DFT results

compound  space group  functional  Debye temperature from elastic wave velocities [K]
Al2B3As3Sb2  Imm2  PET-MAD-S 1.6 (machine-learned potential)  420.3
TaRh2Al  I4/mmm  GGA-PBEsol  360.3
CoBiS2  C2/m  GGA-PBEsol  240.7
Si4C3Sn  R3m  GGA-PBEsol  604.1
RbBeF3  P2_12_12_1  GGA-PBEsol  246.9
CaPdCuGa  R3m  GGA-PBEsol  269.5
ZnGa2S2Se2  P1  PET-OMat-S (machine-learned potential)  285.4
CsTlTe  P3m1  LDA  101.0
Li3Lu3SeS5  Cm  HSE06  294.6
RuC2  Pmmn  HSE06  717.6
NaCd2InS4  I-42m  GGA-PBEsol  207.0
MgLaY  I4mm  GGA-PBEsol  216.2
MoRuAl  I4mm  GGA-PBEsol  516.0
Ta3W  P4/mmm  GGA-PBEsol  265.1
BaPtGaPbGe  Aem2  PET-OMAD-S (machine-learned potential)  199.9
Hf3TiO8  Immm  GGA-PBEsol  513.4
Sc2VAsO8  I-4m2  HSE06  579.3
BaScAuTe3  Cmcm  GGA-PBEsol  179.5
Ag4Cu3Pd3  Cmmm  SevenNet-0 (machine-learned potential)  213.2
Ti2Nb2C3  C2/m  GGA-PBEsol  668.1
CaLa2Ir  R-3m  r²SCAN  137.9
In2AsSb  Pmc2_1  GGA-PBEsol  210.7
La6Co2N  C2/m  GGA-PBEsol  132.2
Cs2SnCl4I2  I4/mmm  GGA-PBEsol  115.7